Computed values

1. tetragonal ordered Hf₀.₅Ti₁.₅Pd(110) (#99), 8.8 Å film: DFT-HSE06 near-Fermi-level density of states (DOS, window half-width ≈ 0.2 eV) 0.656 states/eV per atom